DFT results

Crystal  Space group  System  Method  Remark  Electron affinity [eV]
InGaTe2  P-3m1  sheet, 3 layers  optB88-vdW  doubtful  4.37
HfSn4S9Se  -  neutral Se-on-S antisite (Se(S)) (site 3 of 9) in a sheet, 30-atom supercell  HSE06  -  5.37
HgMgTe2  R3m  (11-20) surface, 9.2 Å film  WC  -  3.89
SnTeS4  C2/m  sheet, 2 layers  rVV10  -  5.48
MgCuP (10-10) surface  P6_3mc, hexagonal  slab thickness = 6.8 Å  HSE06  -  3.98
Ca6Sn2O (10-10) surface  P-3m1, trigonal  slab thickness = 11.9 Å  HISS  -  3.17
In3P2As (100) surface  Pmn2_1, orthorhombic  slab thickness = 10.5 Å  r2SCAN  -  4.01
uranyl fluoride (UO2F2)  R-3m, rhombohedral  two-dimensional crystal, 2 ML  TASK  -  6.27
Ca2MgAsSb (100) surface  Cmc2_1, orthorhombic  slab thickness = 8.8 Å  MS0  -  2.78
NiTi2O5  Cmcm  (001) surface, 14.8 Å film  EV93  -  3.25
FrYO2 (11-20) surface  P6_3/mmc, hexagonal  slab thickness = 5.3 Å  HSE06  -  1.06
MgCd4S3Se2  R3m  (11-20) surface, 4.2 Å film  PBEsol  -  3.74
Ag2CdP2S6  C2/c  sheet, 1 layer  HLE17  -  4.85
Al4P2AsSb (11-20) surface  P3m1, trigonal  slab thickness = 8.0 Å  PBEsol  -  4.04
VCdI4  -  neutral vanadium-on-I antisite (next to 1 Cd and 2 V) in a sheet, 36-atom supercell  HSE06  doubtful  3.68
KHgSe (001) surface  C2/m, monoclinic  slab thickness = 14.5 Å  PBEsol  -  2.48
NaRhF6  Fm-3m  (001) surface, 8.3 Å film  r²SCAN+rVV10  -  7.75
FeSeS (001) surface  P2_13, cubic  slab thickness = 13.8 Å  r²SCAN+rVV10  -  4.38
orthorhombic perovskite scandium aluminate (100) surface  -  slab thickness = 5.2 Å  mBEEF  -  2.82
Rb2MoO2S2 (001) surface  C2/c, monoclinic  slab thickness = 8.4 Å  sX-LDA  -  3.21
KInSbH  R3m  (11-20) surface, 11.3 Å film  PBEsol  -  2.67
ZrTi2Sn2Se10  -  two-dimensional crystal  PBEsol  -  5.41
KBr2  C2/m  (010) surface, 9.8 Å film  vdW-DF-cx  -  3.86
MgAg2TeSe4 (110) surface  Imma, orthorhombic  slab thickness = 5.6 Å  PBEsol  -  4.62
In2AlAs3 (010) surface  Imm2, orthorhombic  slab thickness = 12.6 Å  LDA  -  4.38
ordered SnTe0.25S1.75  P3m1, trigonal  two-dimensional crystal, 2 ML  SCAN+rVV10  doubtful  5.73
Sr2ZnNBi  P21/m  (010) surface, 8.4 Å film  r²SCAN+D3(BJ)-ATM  -  2.74
germanium (Ge)  P4_2/mnm, tetragonal  (001)-oriented surface, H-terminated 10.0 Å slab  HSE06  -  3.37
zinc molybdate (ZnMoO4)  -  two-dimensional crystal  HISS  -  4.29
strontium orthogermanate (Sr2GeO4)  P2_1/m, monoclinic  (100)-oriented surface, slab thickness = 10.8 Å  r2SCAN  -  2.07
Ca2SF2  -  (11-20) film, about 10 Å thick (on the ordered crystal's own axes), with Pb for the outermost Ca  PBEsol  -  2.77
RbAuC2 (110) surface  P4/mmm, tetragonal  slab thickness = 9.5 Å  HSE06  -  2.29